Simulation summary

Zn3GaAlO6 [R3m], +3% uniaxial strain along [0001], other dimensions held | DFT-PBEsol | mean distance to the nearest neighbour: 1.959 Å | shortest distance from O to its first shell of neighbours: 1.822 Å | longest distance from O to its first shell of neighbours: 2.073 Å
trigonal Ti2SSe2Te [P3m1] | DFT (LDA) | density of states within about 0.2 eV of the Fermi level: 0.550 states/eV per atom
orthorhombic NbWMo2Ge8 [Pmmm] | DFT-PBE | lowest optical phonon at the zone centre (negative if imaginary): 116.0 cm⁻¹
rhombohedral Sc5Al2N7 [R-3m], +0.5% (0001) biaxial strain | DFT-PBE | lattice constant a: 3.130 Å | lattice constant c: 53.24 Å | density: 4.156 g/cm³ | mean distance to the nearest neighbour: 2.199 Å | shortest distance from N to its first shell of neighbours: 2.128 Å | longest distance from N to its first shell of neighbours: 2.236 Å